Relaxed structures from a DFT study of W substituting for Al at the coincidence interface of RuAl(110) with N-terminated TiN(111)

They can include metastable forms and reference structures, such as a clean host or a free molecule. Learned potentials proposed many of the starting structures, and made any amorphous part.

A slab (Al77N84Ru78Ti63W), relaxed in r2SCAN with the first 68 atoms held:
303
Lattice="-2.9827 8.4365 0 -17.8964 -4.2182 0 0 0 32.23" pbc="T T F"
Ti -1.321 0.802 12.336
Ti -6.276 -0.769 12.412
Ti -9.238 -0.168 12.442
Ti -15.205 1.019 12.412
Ti -4.257 1.421 12.355
Ti -18.213 1.636 12.414
Ti -8.235 4.855 12.425
Ti -11.225 5.445 12.398
Ti -3.301 6.458 12.401
Ti -11.24 -2.417 12.469
Ti -17.233 -1.185 12.519
Ti -12.188 0.432 12.473
Ti -7.21 2.055 12.483
Ti -10.185 2.658 12.524
Ti -13.209 3.204 12.53
Ti -16.2 3.789 12.487
Ti -5.223 4.242 12.515
Ti -19.212 4.401 12.464
Ti -6.272 7.06 12.455
Ti -14.247 -1.791 12.582
Ti -2.273 3.633 12.556
N -3.921 3.05 13.396
N -17.866 3.3 13.392
N -6.909 3.782 13.394
N -1.998 5.39 13.387
N -2.969 8.17 13.4
N -2.942 0.342 13.499
N -0.981 2.365 13.473
N -14.887 2.618 13.476
N -9.933 4.431 13.505
N -4.916 5.973 13.455
N -12.853 -2.908 13.636
N -15.898 -2.361 13.563
N -10.828 -0.698 13.597
N -16.986 0.495 13.564
N -5.899 0.877 13.577
N -8.864 1.602 13.601
N -11.845 2.06 13.577
N -12.892 4.904 13.593
N -7.933 -1.406 13.687
N -13.88 -0.031 13.684
N -7.905 6.545 13.69
Ru -12.301 -0.96 15.003
Ru -15.267 -0.964 15.062
Ru -9.402 -0.799 15.101
Ru -6.415 -0.804 15.058
Al -1.974 1.276 15.077
Ru -9.4 3.31 15.141
Ru -12.399 3.364 15.148
Al -10.833 5.459 15.139
Al -16.813 -3.007 15.232
Ru -18.279 -0.886 15.155
Al -13.861 1.266 15.199
Al -10.934 1.277 15.225
Ru -6.46 3.392 15.242
Ru -6.472 7.604 15.171
Al -13.825 -3.034 15.338
Al -16.813 1.253 15.299
Al -7.927 1.266 15.298
Al -4.974 1.277 15.258
Ru -18.278 3.332 15.291
Ru -3.528 3.348 15.3
Ru -15.349 3.351 15.258
Al -13.794 5.417 15.286
Al -1.943 5.439 15.27
Al -7.901 5.463 15.307
Al -4.966 5.511 15.307
Ru -3.383 7.598 15.253
N -15.862 -2.291 6.54
N -7.933 -1.292 6.541
N -2.956 0.321 6.5
N -16.857 0.519 6.537
N -5.948 0.922 6.52
N -8.926 1.519 6.549
N -0.954 2.533 6.512
N -3.948 3.134 6.51
N -17.851 3.335 6.534
N -6.938 3.729 6.522
N -9.92 4.326 6.541
N -1.951 5.342 6.513
N -4.942 5.941 6.506
N -7.933 6.54 6.517
N -2.943 8.158 6.506
N -12.888 -2.897 6.559
N -10.908 -0.689 6.559
N -13.879 -0.087 6.559
N -11.898 2.117 6.563
N -14.872 2.725 6.558
N -12.898 4.932 6.558
Ti -2.617 2.022 7.247
Ti -4.607 7.644 7.237
Ti -14.542 -3.407 7.305
Ti -17.524 -2.798 7.264
Ti -9.581 -1.804 7.302
Ti -12.555 -1.2 7.317
Ti -15.535 -0.594 7.299
Ti -4.616 -0.191 7.251
Ti -18.522 0.013 7.269
Ti -7.596 0.407 7.293
Ti -10.57 1.007 7.322
Ti -13.549 1.61 7.317
Ti -16.532 2.218 7.289
Ti -5.604 2.622 7.268
Ti -19.516 2.823 7.255
Ti -8.589 3.219 7.293
Ti -11.571 3.818 7.309
Ti -14.55 4.423 7.316
Ti -3.614 4.832 7.263
Ti -6.6 5.428 7.264
Ti -9.584 6.028 7.278
N -17.191 -1.181 8.83
N -6.275 -0.77 8.814
N -9.256 -0.167 8.843
N -1.297 0.831 8.791
N -4.285 1.434 8.797
N -18.181 1.627 8.824
N -7.264 2.037 8.829
N -2.278 3.647 8.799
N -16.195 3.843 8.845
N -5.276 4.248 8.796
N -19.182 4.446 8.815
N -8.261 4.844 8.814
N -11.241 5.444 8.837
N -3.276 6.45 8.796
N -6.273 7.054 8.795
N -11.236 -2.387 8.858
N -14.208 -1.789 8.858
N -12.23 0.421 8.86
N -15.201 1.017 8.852
N -10.243 2.635 8.852
N -13.215 3.235 8.858
Ti -2.968 0.286 9.872
Ti -16.839 0.49 9.937
Ti -5.96 0.901 9.931
Ti -0.97 2.51 9.912
Ti -3.957 3.105 9.932
Ti -17.835 3.295 9.937
Ti -6.926 3.719 9.95
Ti -9.91 4.327 9.944
Ti -1.953 5.312 9.923
Ti -4.971 5.923 9.925
Ti -7.962 6.531 9.937
Ti -2.923 8.119 9.873
Ti -12.879 -2.907 9.996
Ti -15.857 -2.312 9.977
Ti -7.938 -1.311 9.962
Ti -10.869 -0.714 9.985
Ti -13.839 -0.125 9.979
Ti -8.911 1.514 9.996
Ti -11.892 2.108 9.994
Ti -14.867 2.703 9.969
Ti -12.897 4.932 9.97
N -17.524 -2.855 11.131
N -2.616 1.968 11.119
N -19.529 2.788 11.119
N -3.614 4.775 11.132
N -6.596 5.405 11.148
N -4.628 7.59 11.108
N -9.574 -1.838 11.206
N -12.56 -1.253 11.249
N -15.541 -0.674 11.23
N -4.615 -0.252 11.157
N -18.524 -0.066 11.171
N -7.584 0.371 11.21
N -10.566 0.978 11.226
N -13.549 1.544 11.21
N -16.536 2.159 11.172
N -5.601 2.583 11.156
N -8.591 3.196 11.188
N -11.568 3.767 11.205
N -14.531 4.357 11.218
N -17.51 4.994 11.195
N -9.571 6.003 11.164
Ru -12.371 1.203 17.227
Ru -0.472 1.23 17.235
Ru -9.419 5.466 17.227
Ru -15.368 -2.991 17.286
Al -16.83 -0.886 17.313
Al -13.864 -0.891 17.311
Al -10.89 -0.875 17.331
Al -7.874 -0.869 17.347
Al -4.925 -0.862 17.341
Ru -18.329 1.231 17.276
Ru -15.319 1.202 17.251
Ru -9.405 1.204 17.277
Ru -6.417 1.232 17.292
Ru -3.415 1.259 17.251
Al -13.822 3.342 17.315
Al -10.877 3.335 17.274
Al -7.933 3.34 17.339
Al -1.894 3.351 17.335
Ru -3.437 5.449 17.285
Ru -15.322 5.471 17.3
Ru -12.342 5.483 17.254
Ru -6.436 5.463 17.318
Al -4.967 7.565 17.327
Al -19.861 3.339 17.371
Al -16.819 3.341 17.384
Al -4.947 3.353 17.417
Al -16.868 -2.985 19.392
Al -13.863 -2.987 19.412
Ru -18.333 -0.875 19.417
Ru -15.355 -0.877 19.405
Ru -12.373 -0.875 19.414
Ru -9.392 -0.878 19.428
Ru -6.406 -0.871 19.426
Al -16.836 1.237 19.394
Al -13.852 1.233 19.402
Al -10.89 1.23 19.399
Al -7.91 1.23 19.418
Al -4.908 1.241 19.407
Al -1.935 1.238 19.391
Ru -18.349 3.348 19.426
Ru -15.336 3.344 19.415
Ru -12.36 3.34 19.385
Ru -9.398 3.34 19.396
Ru -6.431 3.338 19.449
Ru -3.416 3.342 19.439
Al -4.923 5.449 19.42
Al -13.843 5.45 19.419
Al -10.876 5.453 19.403
Al -7.923 5.454 19.405
Al -1.937 5.456 19.409
Ru -6.412 7.567 19.428
Ru -3.444 7.566 19.43
Ru -15.362 -2.979 21.525
Al -16.841 -0.87 21.526
Al -13.863 -0.874 21.523
Al -10.887 -0.882 21.528
Al -7.903 -0.878 21.533
Al -4.917 -0.868 21.534
Ru -18.34 1.231 21.52
Ru -15.356 1.245 21.527
Ru -12.364 1.242 21.535
Ru -9.395 1.226 21.53
Ru -6.412 1.235 21.537
Ru -3.423 1.239 21.531
Ru -0.443 1.236 21.529
Al -19.83 3.344 21.531
Al -16.867 3.342 21.49
Al -13.851 3.341 21.503
Al -10.86 3.343 21.489
Al -7.923 3.341 21.537
Al -4.92 3.344 21.532
Al -1.929 3.345 21.531
Ru -15.361 5.441 21.537
Ru -12.365 5.44 21.535
Ru -9.387 5.458 21.529
Ru -6.417 5.452 21.535
Ru -3.429 5.454 21.536
Al -4.921 7.563 21.537
Al -16.84 -2.988 23.64
Al -13.881 -2.974 23.628
Ru -18.339 -0.881 23.621
Ru -15.357 -0.868 23.63
Ru -12.376 -0.876 23.641
Ru -9.39 -0.883 23.636
Ru -6.408 -0.865 23.627
Al -19.82 1.237 23.636
Al -16.861 1.228 23.615
Al -13.864 1.21 23.612
Al -10.869 1.224 23.635
Al -7.912 1.24 23.644
Al -4.916 1.24 23.638
Al -1.933 1.232 23.638
Ru -18.317 3.342 23.626
Ru -15.352 3.345 23.635
Ru -12.374 3.343 23.638
Ru -9.416 3.344 23.633
Ru -6.416 3.345 23.625
Ru -3.424 3.346 23.623
Al -13.864 5.477 23.614
Al -10.865 5.461 23.626
Al -7.911 5.451 23.646
Al -4.921 5.454 23.641
Ru -6.411 7.563 23.626
Ru -3.421 7.561 23.624
W -13.865 3.345 25.645
Ru -15.341 -2.978 25.741
Al -16.862 -0.901 25.711
Al -10.87 -0.901 25.725
Al -4.92 -0.877 25.712
Al -13.882 -0.847 25.722
Al -7.885 -0.847 25.717
Ru -18.313 1.233 25.732
Ru -9.409 1.227 25.748
Ru -6.403 1.245 25.733
Ru -3.425 1.235 25.73
Ru -0.446 1.224 25.733
Ru -15.372 1.278 25.732
Ru -12.374 1.268 25.741
Al -19.823 3.342 25.711
Al -7.909 3.344 25.715
Al -4.915 3.35 25.707
Al -1.928 3.346 25.707
Ru -15.359 5.419 25.737
Ru -12.361 5.413 25.738
Ru -6.414 5.45 25.735
Ru -9.416 5.456 25.742
Ru -3.418 5.452 25.729
Al -4.918 7.554 25.707
Al -10.859 3.335 25.776
Al -16.872 3.353 25.77
